Simulation summary

amorphous SiO2 with one OH group per six Si atoms (Si36O75H6 model), reaction Si-O + NH3 → Si-NH2 + H-O of one molecule with one Si-O bond, pre-reaction complex at a representative 1.62 Å Si–O bond, attacked Si coordinated by 4 O, leaving O by 2 Si at 137° to that bond | r²SCAN+rVV10 (remark: the glass is a bond-switching model) | d(Si–O) between the attacked and leaving atoms 1.62 Å | separation between the Si under attack and the incoming molecule's N 3.68 Å | N–H distance (N from the molecule, H the transferred atom) 1.02 Å | distance between the leaving O and the transferred H 4.45 Å
gaseous MoCl4(NCMe)2, NCMe: acetonitrile | ωB97M-V//PBE0-D3(BJ) | relative energy of the broken-symmetry singlet (triplet = 0) 31.8 kJ/mol
Cr(CO)6/Si(100)-(2×1)-H (one H bonded to each dimer atom), undissociated, 0.85 molecules/nm² | r²SCAN+rVV10 | surface deformation energy 0.00 eV | adsorbate strain energy (distortion/interaction analysis) 0.00 eV | adsorbate-surface interaction energy E_int at the adsorbed geometry -0.40 eV | change in nonlocal dispersion energy on adsorption -0.33 eV
a-Si3N4 with 4.3 NH2 sites and 4.3 NH sites per nm² of surface, Hf atom (bonded to 4 Cl, and to 2 N of the surface) of intact adsorbed HfCl4, at a coverage of 0.86/nm² | HSE06 ΔSCF on r²SCAN+rVV10 geometries (remark: its lab check passed, but had no case like this; one small patch, and a learned potential made the glass; the surface is metastable, as it has a lower form; its calibration, in a metal, may not carry over; less sure, as electrons probably drifted into a level that the hole pulls down; less sure for a transition metal in a compound) | Hf 4f7/2 core ionization energy (relative to the vacuum level of the surface with no adsorbate, calibrated using one experimental peak) 21.22 eV
nitrogen substituting for oxygen in amorphous indium gallium oxide with In:Ga = 1:1, O site originally coordinated by two Ga at 1.84 and 1.84 Å and one In at 2.18 Å | HISS (remark: a learned potential made the glass; not checked against measurements, and a related check on crystals missed; a single hole may be bound too weakly; one site in one model; includes a lasting rearrangement of the glass) | donor level (+/0) below E_c 0.98 eV | donor level (+/0) above E_v 2.81 eV
(111) face of TiN with a full O adlayer, one-third H-capped, occupying the positions of the missing next N layer, Hf atom (bonded to 4 I, and to O of the surface) of intact adsorbed HfI4, at a coverage of 1.08/nm² | r²SCAN+rVV10 (remark: an idealized termination) | smallest bonded Hf–I distance 2.75 Å | maximum bond distance r_max(Hf–I) 2.83 Å | adsorbate–surface Hf–O bond length 2.02 Å | height above the topmost non-hydrogen atom of the adsorbate-free surface 2.2 Å
fluorinated α-Al2O3(0001), with 15.3 bridging F per nm², etch step *AlF3 + HF(g) → *AlF3-F + H (on 1 O) (HF splitting its H-F bond), 1.37 nm² cell | r²SCAN+rVV10 (remark: not checked against measurements; a lower path may exist; a surface atom is also pulled from its site) | E(TS) − E(adsorbed reactants) 3.82 eV | transition-state energy relative to the separated reactants 3.66 eV
amorphous In-Ga-Zn oxide (In:Ga:Zn = 2:2:1), O atom (bonded to 3 In; 3.00 Å from the defect) at interstitial H (charge +1; as a hydroxyl; nearest metals In at 2.6 Å, In at 2.8 Å, In at 2.9 Å, In at 3.0 Å and Ga at 3.1 Å) | r2SCAN (remark: not checked against measurements; a learned potential made the glass; without the cell's charged background, about 0.2 eV higher per unit of positive charge; with the core hole its sign may differ) | initial-state ΔBE(O 1s) vs. the O mean in the defect-free film -0.24 eV | initial-state ΔBE(O 1s) vs. the same atom without the defect 0.22 eV
gas-phase oxidative-addition pathway from Co(CO)3 + SiH2Cl2 to CoH(SiHCl2)(CO)3 | collision-limit rate theory on ωB97M-V//ωB97X-D3(BJ) (remark: this method missed its lab check on rates; no saddle was found, and the real rate may be far lower; may be far slower at low pressure; a second search found a slower path, over a saddle; the bond is only partly broken in the product) | upper bound on log10(reaction probability per collision) at 300 °C (high-pressure limit) -0.1 | upper bound on log10(reaction probability per collision) at 400 °C (high-pressure limit) -0.4
Sc(acac)3 adsorbed on Al/Sc-terminated Al3Sc(111) precovered with 1.5 acac per nm², 2.03 nm² cell, acac: acetylacetonate | rev-vdW-DF2 | nearest-neighbour Sc_ads–Al_surf distance 3.08 Å | nearest-neighbour C_ads–Sc_surf distance 2.43 Å | nearest-neighbour O_ads–Al_surf distance 1.87 Å | nearest-neighbour C_ads–Al_surf distance 2.17 Å | nearest-neighbour O_ads–Sc_surf distance 2.27 Å | r_max(C–C), adsorbate-internal bonds 1.52 Å
the aqueous cleavage of the Si-O bond of Si-OH at a corner of the cube Si8O12, whose other corners bear H (a cluster model of SiO2) by HF with H3O⁺, 3 further explicit waters, etchant at 1 mol/L, its parts already together, associative path | PBE0-D3(BJ)/SMD//B3LYP-D4 (remark: this method missed its lab check; the change with temperature is unreliable) | log10 of the per-bond transition state theory rate in s⁻¹ at 80 °C with 1 M preformed etchant complex 0.1
gaseous BMe2(StBu), name: (tert-butanethiolato)dimethylborane | r²SCAN-D4//ωB97X-D3(BJ) (remark: not checked against measurements) | first vertical ionization energy 8.97 eV | adiabatic ionization energy 8.34 eV
adsorbed molybdenum cluster of 2 atoms on single-layer MoTe2, lowest-energy structure found, unreacted with the surface | r²SCAN+rVV10 (remark: this method missed its lab check; rests on an intact structure that is metastable against reacting with the surface) | excess energy per atom relative to the bulk metal 4.01 eV | E_b = (E_slab + n E_atom − E_cluster/slab)/n 1.98 eV
gaseous Ru(cyclo[C(CH2CH2)CHCHCHCHCH])(chd), chd: 1,3-cyclohexadiene | ωB97X-D3(BJ) | electric dipole magnitude 2.19 D
Si dangling bond back-bonded to two Si and one O near the SiO2/Si(001) interface, 1.2 Å into the Si from interface 1, total charge 0, reaction: Si-H + HF → Si-F + H2 | r2SCAN (remark: one path at one site in one model; not checked against measurements) | reverse reaction barrier 2.35 eV
a-InGaO (In:Ga = 3:1), O atom (bonded to 1 In and 2 Ga; 3.20 Å from the defect) at interstitial H (charge -1; as H on metal; nearest metals Ga at 1.5 Å, Ga at 3.0 Å, In at 3.0 Å, Ga at 3.1 Å and Ga at 3.2 Å) | r2SCAN (remark: not checked against measurements; a learned potential made the glass; usually not the lowest form at this charge; without the cell's charged background, about 0.2 eV higher per unit of positive charge; with the core hole its sign may differ) | initial-state ΔBE(O 1s) vs. the O mean in the defect-free film -0.37 eV | initial-state ΔBE(O 1s) vs. the same atom without the defect -0.08 eV